First-principles data

formula & space group & case & theory & remark & minimum eigenvalue of ΔPij = Pij(saddle) − ⟨Pij(ground state)⟩, averaged over orientations, P being the elastic dipole tensor (positive for expansion) [eV] & intermediate principal value of the saddle-point elastic dipole tensor relative to the orientation-averaged ground state (positive = expansive) [eV] & maximum eigenvalue of the elastic dipole difference P_saddle − ⟨Pgs⟩, with ⟨ ⟩ the average over orientations (positive = expansive) [eV] \\
\hline
InP & - & diffusion of In-site B via In vacancies, path: the lowest for long-range travel, charge -3 & DFT (r2SCAN) & this method missed its lab check & 2.6 & 5.9 & 13.6 \\
MgO & Fm-3m & H migration by the interstitial mechanism, path: the lowest for long-range travel, charge -1 & hybrid DFT (HSE06) & not checked against measurements & -7.0 & 3.7 & 13.7 \\
Si2N2O & Cmc21 & Na migration by the interstitial mechanism, path: the lowest for long-range travel along one line, charge +1 & DFT (PBEsol) & not checked against measurements & 0.5 & 0.6 & 7.9 \\
Al & - & H diffusing interstitially, path: the lowest for long-range travel & RPBE & a rival form or path lies close; the same calculation in PBEsol missed its lab check & -0.5 & 0.4 & 0.4 \\